First-principles data

We ran DFT-r2SCAN on AgMgUS4 (No. 74) and found that its distance to the next valence band of its spin is 0.00 eV.

We ran r2SCAN+U on Cs2NaNiF6 (No. 12) and found that its distance to the next valence band of its spin is 0.21 eV and its distance to the valence top of the other spin is 0.81 eV.

We ran r2SCAN+U on Cs2Mn(SO4)F3 (No. 14) and found that its distance to the next valence band of its spin is 0.34 eV.

When K3ScPu2O9 (No. 164) is calculated with DFT-r2SCAN, the distance to the next valence band of its spin is 0.85 eV.